Calculated properties

* monoclinic HfO2, Pd_Hf defect, net magnetization 1 μB (q = +1), 0 μB (q = 0): HISS ΔQ (+1/0) 3.37 amu^½ Å, maximum ionic displacement between the +1 and 0 charge states 0.17 angstrom
* diamond cubic Si (space group Fd-3m), Au on Si's site next to C on Si's site, net spin 1 μB at charge 0 and 2 μB at charge -1: HISS (remark: the spin is unsure) ΔQ (0/-1) 1.61 amu^½ Å, maximum ionic displacement between the 0 and -1 charge states 0.10 angstrom